Simulation summary

PBEsol ΔSCF on r2SCAN+rVV10 geometries gives a Cl atom (bonded to Mo; one of 4 alike) of intact adsorbed MoOCl4 on α-cristobalite SiO2(101) surface with 4.9 single silanol groups per nm² (adsorption density 0.61 nm⁻²) (remark: its lab check passed, but had no case like this) an E_B(Cl 2p3/2) (adsorbate-free surface E_vac = 0, calibrated to one experimental line) of 204.72 eV.
RPBE ΔSCF on r2SCAN+rVV10 geometries gives a Cl atom (in Cl3Ta; bonded to Ta) of reacted TaCl5 (split into Cl3Ta (on Co and Si), Cl (on Si) and Cl (on Co and Si)) on clean CoSi2(111) surface with Si–Co–Si trilayer termination (adsorption density 0.91 nm⁻²) (remark: its lab check passed, but had no case like this; other products may be lower) a Cl 2p3/2 binding energy (referenced to the Fermi level, calibrated to one measured line) of 198.08 eV.
PBEsol ΔSCF on r2SCAN+rVV10 geometries predicts that a Cl atom (bonded to B, and to Ru of the surface; one of 2 alike) of intact adsorbed BCl3 on clean RuAl(110) surface (adsorption density 1.00 nm⁻²) (remark: its lab check passed, but had no case like this; at best metastable, as a reacted form is lower) has a Cl 2p3/2 binding energy (referenced to the Fermi level, calibrated to one measured line) of 200.66 eV.
HSE06 ΔSCF on r2SCAN+rVV10 geometries predicts that a surface Cl atom (bonded to Hf of the adsorbate; 2.6 Å above the adsorbate-free surface's top heavy atom) beside reacted HfCp2Me2 (split into C11H13ClHf (with Cl from the slab, with no bond to the surface) and CH3 (on Si)) on Cl/Si(100)-(2×1) (1 ML, one Cl per dimer atom) (adsorption density 0.85 nm⁻²) (remark: its lab check passed, but had no case like this; other products may be lower) has an E_B(Cl 2p3/2) (adsorbate-free surface E_vac = 0, calibrated to one experimental line) of 203.38 eV.
PBEsol ΔSCF on r2SCAN+rVV10 geometries predicts that a Cl atom (bonded to Ge; Cl-Ge 2.13 Å; one of 3 alike) of intact adsorbed GeCl4 on OH-terminated amorphous Al2O3 (7.2 OH nm⁻²) (adsorption density 0.90 nm⁻²) (remark: its lab check passed, but had no case like this; one small patch, and a learned potential made the glass; the surface is metastable, as it has a lower form; a bond of the surface opens) has an E_B(Cl 2p3/2) (adsorbate-free surface E_vac = 0, calibrated to one experimental line) of 204.47 eV.
RPBE ΔSCF on r2SCAN+rVV10 geometries gives a Cl atom (in Cl4Mo; bonded to Mo, and to Ni of the surface) of reacted MoCl5 (split into Cl4Mo (on Ni and Si) and Cl (on Si)) on bare Pnma-NiSi(010) (shortest cell edge along b) (adsorption density 0.89 nm⁻²) (remark: its lab check passed, but had no case like this; the thin slab distorts; the surface is metastable, as it has a lower form; other products may be lower) a Cl 2p3/2 binding energy (referenced to the Fermi level, calibrated to one measured line) of 198.40 eV.
PBEsol ΔSCF on r2SCAN+rVV10 geometries gives a Cl atom (bonded to H, and to Hf of the surface; donating an H bond to O) of intact adsorbed HCl on hydroxylated monoclinic HfO2(-111), with 2.3 terminal OH and 2.3 bridging OH per nm² (coverage 0.76 per nm²) (remark: its lab check passed, but had no case like this; at best metastable, as a reacted form is lower) an E_B(Cl 2p3/2) (adsorbate-free surface E_vac = 0, calibrated to one experimental line) of 205.45 eV.
PBEsol ΔSCF on r2SCAN+rVV10 geometries gives a Cl atom (in Cl3W; bonded to W) of reacted WCl5 (split into Cl3W (on Ru) and 2 × Cl (on Ru)) on pristine Ru(0001) (adsorption density 0.99 nm⁻²) (remark: its lab check passed, but had no case like this; other products may be lower) a Cl 2p3/2 binding energy (referenced to the Fermi level, calibrated to one measured line) of 197.90 eV.
PBEsol ΔSCF on r2SCAN+rVV10 geometries gives a Cl atom (bonded to Zr; accepting an H bond from O; Cl-Zr 2.59 Å; one of 3 alike) of intact adsorbed ZrCl4 on OH-terminated amorphous InGaZnO4 (6.9 OH nm⁻²) (adsorption density 0.86 nm⁻²) (remark: its lab check passed, but had no case like this; one small patch, and a learned potential made the glass; the surface is metastable, as it has a lower form; a bond of the surface opens) an E_B(Cl 2p3/2) (adsorbate-free surface E_vac = 0, calibrated to one experimental line) of 202.65 eV.
RPBE ΔSCF on r2SCAN+rVV10 geometries predicts that a Cl atom (bonded to Hf, and to Ti of the surface; one of 3 alike) of intact adsorbed HfCl4 on bare C54-TiSi2(001) (coverage 0.64 per nm²) (remark: its lab check passed, but had no case like this; the thin slab distorts; the surface is metastable, as it has a lower form; partly dissociated, with a bond stretched by over 18%) has a Cl 2p3/2 binding energy (referenced to the Fermi level, calibrated to one measured line) of 199.08 eV.
r2SCAN ΔSCF on r2SCAN+rVV10 geometries gives a Cl atom (bonded to In) of intact adsorbed InCl3 on clean NiAl(110) surface (adsorption density 1.08 nm⁻²) (remark: its lab check passed, but had no case like this; a charge-transfer final state, so the main line may lie higher) a Cl 2p3/2 binding energy (referenced to the Fermi level, calibrated to one measured line) of 198.08 eV.
r2SCAN ΔSCF on r2SCAN+rVV10 geometries gives a Cl atom (bonded to 3 Mo of the surface; one of 2 alike) of reacted SiCl2 (split into Si (on Mo) and 2 × Cl (on Mo)) on bare Mo(110) (coverage 0.89 per nm²) (remark: its lab check passed, but had no case like this; other products may be lower) a Cl 2p3/2 binding energy (referenced to the Fermi level, calibrated to one measured line) of 199.32 eV.